interstitial H in amorphous Sn-Zn oxide (Sn:Zn = 1:2), charge -1, with H bonded to Zn at 1.61 Å, Sn at 2.04 Å, and 2.56 Å from the nearest O by r2SCAN (remark: a learned potential made the glass; this method's wavenumbers just missed their lab check) → top harmonic frequency among the H vibrations 1596 1/cm, net charge on H by Bader partitioning -0.44 e
clean Cu(111), reaction Hf(NMe2)4 → C8H23HfN4* + H* (by C-H scission; Hf(NMe2)4 = tetrakis(dimethylamido)hafnium) at a full inhibitor layer of butylamine (bound by BuNH2 → C4H10N* + ½ H2; 6.1 per nm²), less one molecule per cell,, cell footprint 1.48 nm², gas pressure set to 10 Pa by transition-state theory on rev-vdW-DF2//r2SCAN+rVV10 (remark: not checked against measurements; with estimated vibrations) → log10(k/s⁻¹) from the adsorbed state at 250 °C -17.0
4H-SiC (P63mc) with Ga on 2.08% of the Si sites (1.0×10²¹ cm⁻³), periodic array of neutral dopants, site beside 4 C (hexagonal), at the undoped r2SCAN lattice, site symmetry 3m, no spin-orbit coupling by HSE06 on r2SCAN geometries (remark: this method missed its lab check; another form is close in energy, and other methods may prefer it) → rigid-band m*<sub>opt</sub> of the dopant-free host at matched hole concentration 1.03 m0, unscreened ħω_p (undoped host, rigid bands, same hole concentration) 1.16 eV
isolated neutral K–Zr diatomic system, energetically lowest electronic state obtained by scalar-relativistic r2SCAN → HOMO energy at 1.2 Å -3.75 eV, HOMO energy at 1.3 Å -3.46 eV, HOMO energy at 1.4 Å -3.37 eV, HOMO energy at 1.5 Å -3.30 eV, HOMO energy at 1.6 Å -3.25 eV, HOMO energy at 1.8 Å -3.03 eV